Simulation summary

According to PBE+U, YFe3Ga4O12 (C2) has a unit-cell edge length a of 7.407 Å, a b-axis length of 11.28 Å, a unit cell dimension c of 6.621 Å and an angle between the a and c axes of the conventional cell of 115.0 deg. At the PBE level, rock salt ScN (Fm3̄m) shows a mass density of 4.247 g/cm³, an avg. NN distance rNN of 2.259 Å, a unit-cell edge length a of 4.518 Å and an average distance from the N site to its 6 nearest neighbors of 2.259 Å. When it is measured, the density is 4.21 g/cm³ (cubic, theoretical (fully dense) density) and a = 4.501 Å (rock-salt, relaxed). At the PBEsol level, YScAl2N4 (P2/m) (remark: doubtful: it includes the strain energy of another functional's geometry) shows a formation energy per atom of -1.48 eV per atom. At the PET-OMat-S (machine-learned potential) level, L12 ScPt₃ (Pm3̄m) shows a bulk modulus K of 195 GPa. At the r2SCAN level, NaSr₂Fe₃O₆ (Fmmm) shows a total magnetic moment per atom of 0.00 μ_B/atom. At the MACE-MPA-0 (machine-learned potential) level, YScSi₂O₇ (C2) shows a lowest q = 0 optical phonon frequency ν_opt (minus sign if imaginary) of 126.7 cm-1. At the PET-OMat-S (machine-learned potential) level, Hf₄CN₃ (Pmmm) (under 3 GPa pressure) shows an average volume per atom of 11.7 Å^3/atom. At the HSE06@PBE level, Al₂SeS (P3m1) (in the unit cell of Ga₂SeS) shows a calculated lowest direct band-gap energy E_dir of 2.875 eV.